First-principles data

MoWO$_{6}$ (P4cc, No. 103), (001)-plane biaxial strain: -0.75% by LDA => calculated band gap E$_{g}$ 0.75 eV
ScOH (Fddd), at 9 GPa by GGA-PBE => calculated band gap E$_{g}$ 1.60 eV
Hf$_{2}$PbSrO$_{6}$ (P4/mmm, No. 123), in the unit cell of SrPbTi$_{2}$O$_{6}$ by HSEsol => calculated band gap E$_{g}$ 4.95 eV
GeSi$_{2}$ (Cm, No. 8), [010] axis strained uniaxially by -2% by GFN1-xTB (tight binding) => calculated band gap E$_{g}$ 0.21 eV
ScInO$_{3}$ (R3m, No. 160) by GW (G₀W₀@PBEsol) => calculated band gap E$_{g}$ 3.50 eV
Zn5STe4 (I4/mmm) by LDA => calculated band gap E$_{g}$ 0.00 eV
CoAl (Pm$\bar{3}$m, No. 221), in the unit cell of TiCo by GGA-PBEsol => calculated band gap E$_{g}$ 0.00 eV [measured: unstrained CoAl (Pm-3m): band gap = 0 eV (metallic, no gap)]
Pb$_{3}$Ge$_{5}$ (P3m1, No. 156) by GGA-PBEsol => calculated band gap E$_{g}$ 0.00 eV